First-principles data

compound; system; theory; remark; result
amorphous Al2O3 with 7.2 OH per nm²; "reaction O-H* + AlMe2(OiPr) → O-AlMe2* + iPrOH (AlMe2(OiPr) = isopropoxodimethylaluminium) at a full inhibitor layer of acetic acid (bound by AcOH + OH* → C2H3O2* + H2O; 5.4 per nm²), 1.11 nm² cell, gas at 10 Pa"; transition-state theory on rev-vdW-DF2//r2SCAN+rVV10; "not checked against measurements; one patch of a glass that a learned potential made; the reference layer relaxed to a lower form; the slab has a lower form; with estimated vibrations"; "base-10 logarithm of the per-site net rate in s⁻¹ at 150 °C, assuming no competing reactions -22.4; base-10 logarithm of the per-site net rate in s⁻¹ at 250 °C, assuming no competing reactions -19.2; base-10 logarithm of the per-site net rate in s⁻¹ at 350 °C, assuming no competing reactions -17.0"
clean TiN(100) surface; "reaction [C4H10O3P]* + Ru(PhEt)(Et-chd) → [C4H10O3P]Ru(PhEt)* + Et-chd (Ru(PhEt)(Et-chd) = (1-ethyl-1,4-cyclohexadiene)(ethylbenzene)ruthenium) at a full inhibitor layer of butylphosphonic acid (bound by BuPO3H2 → PC4H10O3* + ½ H2; 5.6 per nm²), less one molecule per cell,, at a gas pressure of 10 Pa, in a 1.78 nm² simulation cell"; transition-state theory on r2SCAN+rVV10; "not checked against measurements; from a constrained structure, not a true saddle; its electronic state is in doubt; the final products' energy is unknown; with estimated vibrations"; "base-10 logarithm of the per-site net rate in s⁻¹ at 150 °C, assuming no competing reactions -64.1; base-10 logarithm of the per-site net rate in s⁻¹ at 250 °C, assuming no competing reactions -52.1; base-10 logarithm of the per-site net rate in s⁻¹ at 350 °C, assuming no competing reactions -43.9"
bare (110) face of molybdenum; "reaction AcOH → C2H3O2* + H* (by C-H scission; AcOH = acetic acid), at a gas pressure of 10 Pa, in a 1.12 nm² simulation cell"; transition-state theory on rev-vdW-DF2//r2SCAN+rVV10; "this method missed its lab check on sticking probabilities; assumes that the H is carried off; the adsorbed molecule has a nearly broken bond; with estimated vibrations"; "base-10 logarithm of the per-site net rate in s⁻¹ at 150 °C, assuming no competing reactions 4.5; base-10 logarithm of the per-site net rate in s⁻¹ at 250 °C, assuming no competing reactions 4.5; base-10 logarithm of the per-site net rate in s⁻¹ at 350 °C, assuming no competing reactions 4.4; base-10 logarithm of the per-site net rate in s⁻¹ at 450 °C, assuming no competing reactions 4.4"
non-crystalline SiO₂ with 4.1 surface OH groups per square nanometer; "reaction [C2H3O2]* + HfCp2Cl2 → Cl* + [C2H3O2]Hf(C5H5)2Cl (HfCp2Cl2 = dichlorobis(cyclopentadienyl)hafnium) at a full inhibitor layer of acetic acid (bound by AcOH + OH* → C2H3O2* + H2O; 3.4 per nm²), at a gas pressure of 10 Pa, in a 1.45 nm² simulation cell"; transition-state theory on rev-vdW-DF2//r2SCAN+rVV10; "not checked against measurements; a spectator ligand has slipped on or left its metal; from a constrained structure, not a true saddle; one patch of a glass that a learned potential made; the slab has a lower form; with estimated vibrations"; "base-10 logarithm of the per-site net rate in s⁻¹ at 150 °C, assuming no competing reactions -20.4; base-10 logarithm of the per-site net rate in s⁻¹ at 250 °C, assuming no competing reactions -17.1; base-10 logarithm of the per-site net rate in s⁻¹ at 350 °C, assuming no competing reactions -14.8"